First-principles data

[RPBE//r2SCAN+rVV10] bare Al(110) following hydrogen adsorption, 4.4 × 10¹⁴ cm⁻² H added, reaction 1/2 H2(g) → H(surface), 0.90 nm² cell (remark: r2SCAN+rVV10 missed its lab check; a rebuilt layer, which a real surface needn't reach): integral reaction energy at this coverage, averaged from zero coverage = 0.11 eV, average reaction energy from 2.2 per nm² to this coverage = 0.08 eV
[(RPA+rSE)@PBEsol//r2SCAN+rVV10] initially pristine α-quartz SiO2(0001) siloxane surface in which 7.0 oxygen atoms per nm² have each been exchanged for 2 Cl, reaction O(surface) + 2 HCl(g) → 2 Cl(surface) + H2O(g), 1.44 nm² cell (remark: not checked against measurements; a rebuilt layer, which a real surface needn't reach): integral reaction energy at this coverage, averaged from zero coverage = 0.23 eV